Formula, Case, Method, Remark, Work function difference (coated minus uncoated) [eV]
"bare WC(0001), ending in W", "ordered monolayer of the thiol C12H26S (R-SH → RS* + ½ H2, R = dodecyl), 4.55 molecules per nm², 1 per cell", optB88-vdW on rev-vdW-DF2 geometries, this kind of calculation missed its lab check; such changes were mostly too negative; noisy by about 0.05 eV, -2.23